## RbNa2AcI6 (R3)
r2SCAN results
unit-cell parameter a: 8.362 Å
c lattice constant: 22.70 Å

## rock-salt strontium oxide (Fm-3m, No. 225), tantalum on the strontium site, 1 out of 16
r2SCAN results
remark: doubtful: the run may have ended in a false, metastable or unconverged electronic or spin state
unit-cell parameter a: 5.104 Å
avg. dopant–NN distance (6 neighbors): 2.145 Å
volumetric strain based on volume per atom: -3.722 %

## Sc3HfAl8 (P3m1, No. 156)
r2SCAN results
unit-cell parameter a: 5.294 Å
c lattice constant: 8.754 Å

## niobium tetratelluride (NbTe4) (C2/c, No. 15), indium on the niobium site, 1 out of 6
PBEsol results
unit-cell parameter a: 9.219 Å
unit cell dimension b: 9.193 Å
c lattice constant: 6.927 Å
avg. dopant–NN distance (8 neighbors): 3.054 Å
volumetric strain based on volume per atom: 2.445 %

## BaSrPt (F-43m, No. 216), copper on the platinum site, 1 out of 8
r2SCAN results
unit-cell parameter a: 7.554 Å
avg. dopant–NN distance (8 neighbors): 3.332 Å
volumetric strain based on volume per atom: 0.931 %

## Ca2PbBr6, 2D sheet
HSE06 results
unit-cell parameter a: 4.336 Å
unit cell dimension b: 22.70 Å
vertical distance between the top and bottom atoms: 3.233 Å

## hexagonal ScRuSi, bismuth on the silicon site (9-fold site), 1 out of 9
r2SCAN results
unit-cell parameter a: 6.926 Å
c lattice constant: 3.437 Å
avg. dopant–NN distance (9 neighbors): 2.812 Å
volumetric strain based on volume per atom: 3.331 %

## ordered InP0.5As0.5 (P3m1, No. 156)
r2SCAN results
unit-cell parameter a: 4.239 Å
c lattice constant: 27.86 Å